DFT results

Cu4RhNb [F-43m, #216] by GGA-PBEsol → D(E) averaged from about 0.2 eV below to about 0.2 eV above E_F 0.331 states/eV per atom
AlSr3 [P4/mmm, #123] by vdW-DF2 → D(E) averaged from about 0.2 eV below to about 0.2 eV above E_F 1.159 states/eV per atom, Fermi-surface average of v_F 2.893 10⁵ m/s, polarization-averaged intraband plasma energy 2.957 eV, intraband plasma energy for polarisation parallel to the basal plane 3.060 eV, c-axis Drude plasma frequency 2.740 eV, ρ_0λ averaged over transport directions 22.22 10⁻¹⁶ Ω m²
La4In4SeS [C2/m] by r2SCAN+rVV10 → D(E) averaged from about 0.2 eV below to about 0.2 eV above E_F 0.276 states/eV per atom
InNi3 [I4/mmm, #139] by MS-PBEl → D(E) averaged from about 0.2 eV below to about 0.2 eV above E_F 1.502 states/eV per atom, Fermi-surface average of v_F 1.756 10⁵ m/s